First-principles data

Q: What does r2SCAN give for SmMn6Ge6 (P6/mmm)?
A: The density of electronic states at εF is 0.29 per eV per atom.

Task: estimate the r2SCAN+U result for SmMn2O5 mullite (remark: 4f levels left out; 4f moments left out).
Answer: band-gap shift per unit pressure 5.5 meV/GPa, computed slope of Eg versus the natural logarithm of volume -0.93 eV, computed volume deformation potential of the minimum direct band gap -0.91 eV, log-log slope of magnetic moment versus volume 0.31 and bulk modulus of elasticity 168 GPa

In the lab, Xe (fcc, Fm-3m) shows a cohesive energy of 0.166 eV per atom.
Task: estimate the r2SCAN+rVV10 result for hcp Xe.
Answer: atomization energy per atom with SOC 0.18 eV/atom

Q: What does r2SCAN give for Zr2NbGe6 (C222)?
A: The ΔEf is -0.46 eV/atom.

Q: What does HSE06 give for Mg8V5O16 (P1)?
A: The computed VBM–CBM gap is 1.98 eV.

Task: estimate the r2SCAN result for Sc2ZrRh5Ge2 (P4/mbm).
Answer: Vzz(Sc) -1.02 ×10²¹ V/m², scandium electric field gradient (EFG) asymmetry parameter 0.83, abs(CQ) for Sc 5.43 MHz, highest ν_NQR(Sc) 1.08 MHz, Vzz(Zr) -1.80 ×10²¹ V/m² and zirconium electric field gradient (EFG) asymmetry parameter 0.00

Task: estimate the r2SCAN+rVV10 result for RbCdAsCl6 (P312).
Answer: mean net atomic charge of Rb from Bader analysis 0.89 e, mean net atomic charge of Cd from Bader analysis 1.23 e, mean net atomic charge of As from Bader analysis 1.38 e and mean net atomic charge of Cl from Bader analysis -0.58 e

Q: What does r2SCAN give for PrCuSn2 (Cmcm)?
A: The N(EF) with SOC is 0.18 per eV per atom.

Q: What does r2SCAN give for Sr5Sn3 (I4/mcm)?
A: The imaginary part of the dielectric constant due to interband transitions at 0.5 eV is 3.5, the imaginary part of the dielectric constant due to interband transitions at 0.75 eV is 6.7, the imaginary part of the dielectric constant due to interband transitions at 1 eV is 7.7, the imaginary part of the dielectric constant due to interband transitions at 1.25 eV is 8.8, the imaginary part of the dielectric constant due to interband transitions at 1.5 eV is 11 and the imaginary part of the dielectric constant due to interband transitions at 2 eV is 23.

Task: estimate the r2SCAN+rVV10 result for K3Ce2PuTe6 (C2/m).
Answer: net magnetization 0.18 T

Task: estimate the r2SCAN result for Zr3Cu2Si4 (C2/m).
Answer: elastic stiffness constant C44 90.8 GPa, elastic stiffness constant C55 65.4 GPa, elastic stiffness constant C66 114 GPa, elastic stiffness constant C15 -9.0 GPa, elastic stiffness constant C25 -0.8 GPa and elastic stiffness constant C35 -0.5 GPa

Task: estimate the r2SCAN+rVV10 result for CsRb4NaBi2 (P-6m2).
Answer: imaginary part of the dielectric constant due to interband transitions at 3 eV 9.9 and imaginary part of the dielectric constant due to interband transitions at 5 eV 2.0

Q: What does r2SCAN give for La3Ru2Ge4 (C2/m)?
A: The Vzz(Ru) is 2.41 ×10²¹ V/m², the ruthenium electric field gradient (EFG) asymmetry parameter is 0.00, the abs(CQ) for Ru is 26.8 MHz and the highest ν_NQR(Ru) is 8.04 MHz.

Q: What does r2SCAN give for Ba2MgPt4Ga3 (P-4m2)?
A: The abs(CQ) for Mg is 4.09 MHz and the highest ν_NQR(Mg) is 1.23 MHz.

Q: What does r2SCAN give for CuV4Se8 (F-43m)?
A: The Fermi-level DOS projected onto Cu 3d orbitals (per eV per Cu atom) is 0.89, the Fermi-level DOS projected onto V 3d orbitals (per eV per V atom) is 0.76 and the Fermi-level DOS projected onto Se 4p orbitals (per eV per Se atom) is 0.40.

Task: estimate the r2SCAN result for SrCa3Zn8 (P3m1).
Answer: intraband plasma frequency 4.25 eV, Fermi velocity vF (rms) 5.67 ×10⁵ m/s, resistivity–mean free path product (ρλ) 16.5 ×10⁻¹⁶ Ω m², lowest plasma frequency ωp 3.55 eV, ωp,max 4.57 eV and figure of merit ρλ along the optimal transport axis 15.2 ×10⁻¹⁶ Ω m²

Task: estimate the r2SCAN result for YSc3 (P6_3/mmc).
Answer: log-log slope of magnetic moment versus volume 0.15 and bulk modulus of elasticity 51.7 GPa

Task: estimate the r2SCAN result for ZrPt (Pm-3m).
Answer: imaginary part of the dielectric constant due to interband transitions at 3 eV 3.1 and imaginary part of the dielectric constant due to interband transitions at 5 eV 14

Q: What does r2SCAN+U give for MnPaGe2O8 (I-4m2)?
A: The small-sphere absorption in water over the 400–700 nm range is 2.9 μm²/μm³ and the small-sphere absorption in water over the 700–1350 nm range is 8.3 μm²/μm³.

Task: estimate the r2SCAN result for CuV2S4 (Fd-3m).
Answer: Vzz(Cu) 0.00 ×10²¹ V/m², Vzz(V) -1.85 ×10²¹ V/m², vanadium electric field gradient (EFG) asymmetry parameter 0.00, abs(CQ) for V 2.32 MHz, highest ν_NQR(V) 0.498 MHz and Vzz(S) 0.34 ×10²¹ V/m²

Q: What does r2SCAN give for Ni4Zn3Si (P4/mmm)?
A: The Fermi-level DOS projected onto Ni 3d orbitals (per eV per Ni atom) is 0.42, the Fermi-level DOS projected onto Zn 3d orbitals (per eV per Zn atom) is 0.009 and the Fermi-level DOS projected onto Si 3p orbitals (per eV per Si atom) is 0.22.

Q: What does r2SCAN give for Hf2(PO4)2(SeO4) (Cc)?
A: The computed smallest direct gap is 4.28 eV and the computed E_gap with SO coupling is 4.25 eV.

Task: estimate the r2SCAN result for La2Mg4IrPd (Amm2).
Answer: mean net atomic charge of La from Bader analysis 1.19 e, mean net atomic charge of Mg from Bader analysis 1.02 e, mean net atomic charge of Ir from Bader analysis -3.55 e and mean net atomic charge of Pd from Bader analysis -2.89 e

Task: estimate the r2SCAN result for LaY4Al (P4/mmm).
Answer: computed VBM–CBM gap 0.00 eV

Task: estimate the r2SCAN+U result for Sr3TiV2O9 (C2).
Answer: elastic stiffness constant C46 4.8 GPa

Task: estimate the r2SCAN result for ZrTa2N (P4/nmm).
Answer: mean net atomic charge of Zr from Bader analysis 1.79 e, mean net atomic charge of Ta from Bader analysis 0.08 e and mean net atomic charge of N from Bader analysis -1.94 e

Task: estimate the r2SCAN result for Cu6AgGa (P-6m2).
Answer: Fermi-level DOS projected onto Cu 3d orbitals (per eV per Cu atom) 0.085, Fermi-level DOS projected onto Ag 4d orbitals (per eV per Ag atom) 0.045, Fermi-level DOS projected onto Ga 4s orbitals (per eV per Ga atom) 0.070 and Fermi-level DOS projected onto Ga 4p orbitals (per eV per Ga atom) 0.42

Q: What does r2SCAN+rVV10 give for ThBiSb (P4/nmm)?
A: The real part ε1 of the complex permittivity for 633 nm light is 12 and the dielectric loss factor ε″ at 633 nm wavelength is 14.

Task: estimate the r2SCAN result for La2Ni2Al3 (C2/m).
Answer: real part ε1 of the complex permittivity for 633 nm light -0.09 and dielectric loss factor ε″ at 633 nm wavelength 19

Task: estimate the r2SCAN result for La5Ru3In2 (I2_13).
Answer: imaginary part of the dielectric constant due to interband transitions at 0.5 eV 65, imaginary part of the dielectric constant due to interband transitions at 0.75 eV 37, imaginary part of the dielectric constant due to interband transitions at 1 eV 27, imaginary part of the dielectric constant due to interband transitions at 1.25 eV 27, imaginary part of the dielectric constant due to interband transitions at 1.5 eV 27 and imaginary part of the dielectric constant due to interband transitions at 2 eV 25

Task: estimate the r2SCAN result for Hf4C2BiTe (P-6m2).
Answer: Bi 6p-band center vs. EF (occupied states) -3.56 eV, Te 5s electron count per atom (filled states) 1.6, Te 5s-band center vs. EF (occupied states) -12.80 eV, Te 5p electron count per atom (filled states) 4.3 and Te 5p-band center vs. EF (occupied states) -4.46 eV

Task: estimate the r2SCAN result for ZrPdAuZn (F-43m).
Answer: minimum palladium–zinc bond distance d_min 2.81 Å and minimum zirconium–gold bond distance d_min 2.81 Å